First-principles data

HSE06 run on hexagonal gallium nitride, complex formed by a Ga-site vacancy and Al at the Ga position, charge -1, spin 1, about C1 symmetry, nucleus: Ga with 4 N at 1.92 to 1.96 Å, 1.92 Å from the atom with the most spin, the 2nd highest in isotropic coupling's size of 3 such (remark: the isotropic part lacks core polarization) finished: principal value of A(⁶⁹Ga) closest to zero = -50.2 MHz, ⁶⁹Ga principal hyperfine coupling constant (second largest in magnitude) = -51.4 MHz, principal value of A(⁶⁹Ga) with the greatest magnitude = -52.2 MHz